Simulation summary

| crystal | symmetry | system | functional | remark | ΔE_sub [eV] |
|---|---|---|---|---|---|
| In₄La₅Sr | P4/mmm, tetragonal | Cd incorporated on the In sublattice (Cd_In) (site 2 of 2), sublattice concentration 1/16 | r²SCAN+rVV10 | - | 0.48 |
| AgSn₅Sr₂ | I4mm, tetragonal | Ge incorporated on the Sn sublattice (Ge_Sn) (8-fold site), sublattice concentration 1/20 | r²SCAN+SOC | doubtful: it includes the strain energy of another functional's geometry | 0.07 |
| kesterite-type CZGS | - | Be incorporated on the Zn sublattice (Be_Zn), sublattice concentration 1/4 | LAK | doubtful: it includes the strain energy of another functional's geometry | -0.03 |
| TiNi4Al5 | P4/mmm | Ag substituting for Ni (site 2 of 2), 1 in 16 | PBEsol | - | 1.60 |
| rhombohedral perovskite potassium niobium oxide | - | Zn incorporated on the Nb sublattice (Zn_Nb), sublattice concentration 1/7 | r²SCAN+D3(BJ)-ATM | - | 10.99 |
| Cd₃MgTe₄ | Amm2, orthorhombic | Bi incorporated on the Te sublattice (Bi_Te) (next to 2 Cd and 2 Mg), sublattice concentration 1/16 | AM05 | doubtful: it includes the strain energy of another functional's geometry | 2.28 |
| Se₈VW₃ | P-6m2, hexagonal | Sb incorporated on the Se sublattice (Sb_Se) (site 3 of 4), sublattice concentration 1/24 | rev-vdW-DF2 | - | 2.09 |
| GaAl5N3P3 | P3m1 | Sn substituting for P (next to 4 Al), 1 in 12 | SOGGA11 | doubtful | 3.01 |
| D019 trititanium aluminide | - | Sc incorporated on the Ti sublattice (Sc_Ti), sublattice concentration 1/18 | r²SCAN+SOC | doubtful: it includes the strain energy of another functional's geometry | 0.48 |
| Mg3N2 | Ia-3 | F substituting for N (site 1 of 2), 1 in 16 | PBEsol+D3(BJ) | doubtful: it includes the strain energy of another functional's geometry | -0.99 |
| B₂KO₆Sb | R-3, rhombohedral | P incorporated on the Sb sublattice (P_Sb), sublattice concentration 1/4 | r²SCAN+D3(BJ)-ATM | - | -0.50 |
| Ga₂Se₆Zn₃ | R3, rhombohedral | S incorporated on the Se sublattice (S_Se) (site 1 of 4), sublattice concentration 1/18 | r²SCAN | - | -0.27 |
| PTeY₂ | R3m, rhombohedral | Zr incorporated on the Y sublattice (Zr_Y) (3-fold site), sublattice concentration 1/14 | HSE06 | - | 1.00 |
| Mo₂S₈TiW | Pmm2, orthorhombic | Re incorporated on the Mo sublattice (Re_Mo) (site 2 of 2), sublattice concentration 1/4 | r²SCAN+D3(BJ)-ATM | - | 0.26 |
| Au4InSn5 | C2/m | Ag substituting for Au (next to 2 In and 4 Sn), 1 in 20 | HSE06 | - | 0.53 |
| Ge₆HfTi₉ | P312, trigonal | Al incorporated on the Ge sublattice (Al_Ge), sublattice concentration 1/12 | HSE06 | - | 1.14 |
| Al₂RhZr₆ | P-62m, hexagonal | Hg incorporated on the Al sublattice (Hg_Al), sublattice concentration 1/6 | SevenNet-l3i5 (machine-learned potential) | - | 0.28 |
| Au7AgIn6Sn2 | Pmm2 | Bi substituting for Sn (next to 2 Ag and 5 Au), 1 in 4 | r²SCAN+SOC | doubtful: it includes the strain energy of another functional's geometry | 0.40 |
| NiAs-type magnesium telluride | - | Re incorporated on the Mg sublattice (Re_Mg), sublattice concentration 1/18 | MACE-MPA-0 (machine-learned potential) | - | 4.00 |
| C₂Hf₄N₅Zr₃ | Cm, monoclinic | S incorporated on the C sublattice (S_C) (next to 3 Hf and 3 Zr), sublattice concentration 1/6 | optPBE-vdW | doubtful: it includes the strain energy of another functional's geometry | 0.10 |
| AgIn₂Sc₃ | P-3m1, trigonal | Cd incorporated on the Ag sublattice (Cd_Ag), sublattice concentration 1/6 | r²SCAN+SOC | doubtful: it includes the strain energy of another functional's geometry | -0.09 |
| In₂NiTe₄ | I-4, tetragonal | Pt incorporated on the Ni sublattice (Pt_Ni), sublattice concentration 1/5 | r²SCAN | doubtful: the cells may be in different spin or electronic states, so their differences needn't come from the stated change | 0.02 |
| BaGa₆Mg₂ | Immm, orthorhombic | Zn incorporated on the Ga sublattice (Zn_Ga) (3-fold site), sublattice concentration 1/24 | r²SCAN | - | 0.20 |
| CdTe₂Zn | C2, monoclinic | Ag incorporated on the Cd sublattice (Ag_Cd) (site 2 of 3), sublattice concentration 1/9 | PET-MAD-S 1.6 (machine-learned potential) | - | 1.13 |